## O vacancy with 2 Al occupying the place of 2 neighboring Hf in the interfacial region of amorphous HfO$_2$ on amorphous SiO$_2$, 1.2 angstroms inside the HfO$_2$ (amorphous) from interface 1
HISS results
remark: one site in one model; shallow levels aren't counted; a nearby site is lower; a lower state of another sort isn't counted; includes a wider rearrangement of the stack
stable charge state q at E$_F$ = E$_V$ (amorphous HfO$_2$): 2 e
stable charge state with the Fermi level at the conduction band minimum of a-HfO$_2$: -2 e